DFT results

Lu2SbS3I3 (P21/m) / r²SCAN+D4 / formation energy -1.43 eV atom⁻¹
TcOCl₂F (Immm) / vdW-DF3-opt2 / average volume per atom 20.3 A^3/atom
ordered Sr₀.₅Ca₀.₅Cu₂S₂ (P3̄m1) / HSE06 hybrid DFT / theoretical direct band gap 2.31 eV
NbCo₃Rh₆ (C2/m) / r2SCAN meta-GGA / theoretical electronic band gap 0.00 eV
Ag2ScVS4 (C2/m) / r2SCAN meta-GGA / total magnetic moment per atom 0.00 μB/atom
BiHf2TaO8 (P1) / r2SCAN meta-GGA / mass density 10.37 g cm⁻³ / decomposition energy (negative if stable) 97 meV per atom / cohesion energy 6.82 eV atom⁻¹
Na₅Mg₂Mn₅O₁₄ (Cmcm) / r²SCAN+rVV10 (remark: the magnetic order is undecided) / total magnetic moment per atom 0.00 μB/atom
Cr3GaN (P-4m2) / r2SCAN meta-GGA / theoretical electronic band gap 0.00 eV
Lu4BiO4Br (Cmmm) / r2SCAN meta-GGA / formation energy -3.04 eV atom⁻¹
ZrCu₄Cd (F4̄3m) / DFT (PBE) / formation energy -0.16 eV atom⁻¹
NaTl2AlF6 (Fm-3m) / r²SCAN+rVV10 / total magnetic moment per atom 0.00 μB/atom
Ca2CuFeN2 (P42/mcm) / HSE06 hybrid DFT / total magnetic moment per atom 0.50 μB/atom
RaBa₃Ta₂O₉ (P3) / r2SCAN meta-GGA / mass density 7.53 g cm⁻³ / cohesion energy 6.46 eV atom⁻¹
LuIrC (P4₂/mmc) / rev-vdW-DF2 / total magnetic moment per atom 0.00 μB/atom
Zr6TiMo9Si2 (P-3m1) / DFT (PBE) / total magnetic moment per atom 0.00 μB/atom
Mg₂In₂Se₅ (C2), metal: Mg, role: anode / r²SCAN+rVV10 / V_avg (vs. Mg, lower cutoff 0.05 V) 0.44 V / Mg storage capacity down to 0.05 V 557 mAh/g / volume change on Mg uptake down to 0.05 V 35 %
BaAu₂SnS₄ (C222₁) / DFT (PBE) / total magnetic moment per atom 0.00 μB/atom
BaCuAl₄Ge₂ (P4/mmm) / r2SCAN meta-GGA / mass density 4.57 g cm⁻³ / decomposition energy (negative if stable) -1 meV per atom / cohesion energy 3.90 eV atom⁻¹ / electronic DOS g(EF) 0.20 per eV per atom
LuTi₂B₆ (P6/mmm) / r2SCAN meta-GGA / average volume per atom 9.3 A^3/atom
Zr₃O₄S₂ (Imm2) / HSE06 hybrid DFT / theoretical electronic band gap 3.38 eV
NiUF₆ (R3̄) / r²SCAN+rVV10 / site magnetic moment (max.) 1.71 μ_B / μ0M 0.00 T / energy of the lowest non-ferromagnetic order relative to the ferromagnetic state -9 meV per magnetic atom
K2CoFe2O6 (C222) / r²SCAN linear response, mean field / T_N^MFA (linear response) 2012 K
Ti₂NbBr₆ (P1̄), spin-unpolarized / r²SCAN+D4 / average volume per atom 25.8 A^3/atom
Nb₂FeC (P6₃/mmc) / r2SCAN meta-GGA / formation energy -0.19 eV atom⁻¹